Simulation summary

With PET-MAD-S 1.6 (machine-learned potential), we obtain for the (100) surface of Cu2InAlS4 (space group I-42m) (8.1 Å film) a specific surface energy of 1.00 J/m^2.
With DFT-PBEsol, we obtain for AlGa4Sb5 (space group I-4m2, no. 119) a heat of formation of -0.12 eV atom⁻¹.